First-principles data

With Boltzmann equation in the hybrid HSE06, we obtain for zinc blende BP (F-43m, no. 216) (temperature: 300) an average κL at 300 K (HSE06, BTE) of 555.09 W/m-K, a κL along the lowest-κL direction (HSE06, 300 K) of 555.0 W/m-K, a ratio of largest to smallest principal lattice thermal conductivity at 300 K from the phonon Boltzmann equation at the HSE06 level of 1.00, a phonon ⟨Γ/ω⟩ at 300 K (HSE06, BTE) of 0.14 % and a proportion of lattice thermal conductivity due to interband phonon tunnelling at 300 K (Boltzmann transport, HSE06) of 0.11 %. Measurements on it find a thermal conductivity of 490 W/(m K).
Calculations on SnGeSe2 (R3m) with hybrid DFT (HSE06) yield a calculated Eg^dir of 1.36 eV.
With DFT (r2SCAN), we obtain for monoclinic SnSi10N14 (P2_1/m, no. 11) a ρ of 3.33 g/cm^3, a signed distance to the hull of all other phases (positive above) of 49 meV per atom and a cohesive energy of 5.83 eV/atom.
Calculations on orthorhombic AgMgF5 (Imma, no. 74) with DFT (r2SCAN) yield an atomic volume of 15.7 Å^3/atom.
With hybrid DFT (HSE06), we obtain for orthorhombic Cs5GeSbAs2 (Pnma, no. 62) a calculated band gap of 1.25 eV.
Calculations on the (120) monoclinic ordered Sb2Se2.5S0.5 surface (P2_1, no. 4) with r2SCAN+rVV10 (remark: perhaps lowered by a distortion) yield a surface energy per unit area of 0.43 J/m^2.
With DFT (r2SCAN), we obtain for the (103) tetragonal CaIr2P2 surface (I4/mmm, no. 139) a surface energy per unit area of 0.59 J/m^2.
Calculations on tetragonal LiSrO (P4/nmm, no. 129) with DFT (r2SCAN) yield a calculated band gap of 0.00 eV.
With DFT (r2SCAN), we obtain for tetragonal NbAu4 (I4/m, no. 87) a current spin polarisation (positive for majority spin) of -1 %, a minimum plasma frequency over all directions of 3.07 eV, a highest Drude plasma frequency along any direction of 3.77 eV, a resistivity–mean free path product of 20.9 10⁻¹⁶ Ω m², a ρ0λ along the optimal transport axis of 17.4 10⁻¹⁶ Ω m² and a resistivity times electron mean free path along the axis where the product is largest of 23.2 10⁻¹⁶ Ω m².
With DFT (r2SCAN), we obtain for the (110) cubic Li2CdAl surface (F-43m, no. 216) a surface energy per unit area of 0.87 J/m^2.
Calculations on the (10-1) surface of PbS2 (C2/c) with r2SCAN+rVV10 yield an IP of 5.25 eV.
With DFT (LDA), we obtain for the (110) cubic Ti3TlN surface (Pm-3m, no. 221) an E_vac − EF of 3.97 eV.
Calculations on trigonal Cu5Zn3FeS9 (P31m, no. 157) (wavelength: 555, thickness: 200) with DFT (r2SCAN) yield a minimum plasma frequency over polarization directions of 2.19 eV, an intermediate-to-maximum principal plasma frequency ratio of 1, an optical reflectivity at a wavelength of 555 nm of 29 %, a −ε1/ε2 at 555 nm of 0.00, a L* of 59 and an a* of -6.
Calculations on the (11-1) monoclinic LiMg2SbP surface (P2_1, no. 4) with r2SCAN+rVV10 yield a surface energy per unit area of 0.66 J/m^2.
With DFT (r2SCAN), we obtain for double perovskite Ba2YNbO6 a ρ of 6.06 g/cm^3 and a cohesive energy of 6.56 eV/atom. Experiment gives it a density of 6.11 g/cm³.
Calculations on the (410) cubic Cs2AlRe(CN)6 surface (Fm-3m, no. 225) with r2SCAN+rVV10 yield a surface energy per unit area of 0.81 J/m^2.
Calculations on the (111) surface of Mn4Ni3As4 (P-43m) with DFT (r2SCAN) yield a surface energy per unit area of 1.30 J/m^2.
With GW (G0W0@r2SCAN), we obtain for monoclinic MgBe2S3 (Cc, no. 9) a calculated band gap of 4.93 eV.
Calculations on monoclinic ZnNi2SeO6 (Cm, no. 8) with r2SCAN+U yield an atomic volume of 11.0 Å^3/atom.
With r2SCAN+rVV10, we obtain for orthorhombic Rb3As9P2 (Pbcn, no. 60) a mean refractive index change per unit pressure of 153.26 10⁻³ per GPa, a maximum stress-optic coefficient of 213.54 per TPa, a largest longitudinal-mode acousto-optic figure of merit of 643.60 10⁻¹⁵ s³/kg and a maximum n⁷p²/(ρv) for Brillouin scattering of 6320.9 10⁻⁹ m² s/kg.
With r2SCAN+rVV10, we obtain for triclinic ordered ZnIn3.75Ga0.25ON4 (P1, no. 1) a formation energy from the elements of -0.44 eV/atom.
Calculations on tetragonal ordered BeSe0.5S0.5 (I-42d, no. 122) (temperature: 300) with Boltzmann equation in PET-MAD, on a structure that the potential relaxed and DFT didn't yield a ratio of coherences' conductivity κC to total lattice thermal conductivity at 300 K (Boltzmann equation, machine-learned force field) of 0.37 %, a four-phonon scattering fraction for heat-carrying phonons at 300 K (BTE, MLIP) of 4.0 %, a Λ at κ_cum/κL = 0.5 (MLP-based phonon BTE, 300 K) of 228.1 nm, a MLIP lattice thermal conductivity in the a direction at 300 K from the phonon BTE of 53.27 W/m-K, a MLIP-BTE κl ∥ b at 300 K of 53.27 W/m-K and a phonon thermal conductivity along the c axis at 300 K from the BTE with an ML potential of 54.25 W/m-K.
Calculations on the (10-2) monoclinic Fe2BeAs2 surface (P2_1/m, no. 11) with DFT (r2SCAN) yield a surface energy per unit area of 0.82 J/m^2.
With DFT (r2SCAN), we obtain for MgS (P42/mnm) a shear modulus of elasticity of 12 GPa and a tensile modulus of 34 GPa.
Calculations on tetragonal AgZnAuSiTe4 (I-4, no. 82) (temperature: 300, bands: hse06, carriers: electrons, doping: 19) with r2SCAN's bands fitted to HSE06's (with spin-orbit coupling) yield an E_CBM − E_VBM of the bands used (HSE06+SOC) of 1.03 eV.
Calculations on triclinic Rb2TlP7 (P1, no. 1) with r2SCAN+rVV10 yield a magnetic moment of 0.00 μB per atom.
Calculations on In2Ti9N8 (P-3m1) with DFT (PBEsol) yield a shear modulus of elasticity of 121 GPa and a tensile modulus of 307 GPa.
Calculations on orthorhombic NaGaTe2 (Pna2_1, no. 33) with evGW0 yield a calculated band gap of 2.98 eV.
With hybrid DFT (HSE06), we obtain for SbAs9Cl26 (P-1) a calculated band gap of 2.13 eV.
With DFT (r2SCAN), we obtain for the (100) cubic NbW3 surface (Pm-3n, no. 223) an E_vac − EF of 4.32 eV.
Calculations on AgGaTe2 (Pna21) (temperature: 300) with Boltzmann equation in r2SCAN yield a mean κ_lat at T = 300 K obtained by solving the phonon Boltzmann equation with r2SCAN force constants of 1.47 W/m-K, a r2SCAN BTE phonon thermal conductivity κph in the direction of poorest heat conduction at 300 K of 1.31 W/m-K, a κL,max/κL,min at 300 K (r2SCAN, BTE) of 1.24, a mean fractional phonon linewidth at T = 300 K from r²SCAN Boltzmann transport calculations of 2.97 % and a r2SCAN BTE coherent share of κ_lat at 300 K of 6.03 %. Experiment gives AgGaTe2 (chalcopyrite, I-42d) a thermal conductivity of 1 W/(m K) (300 K).
With r2SCAN+rVV10, we obtain for tetragonal ordered In1.2Ga0.8Te5 (I-4, no. 82) a ρ of 5.95 g/cm^3, a signed distance to the hull of all other phases (positive above) of 5 meV per atom and a cohesive energy of 2.88 eV/atom.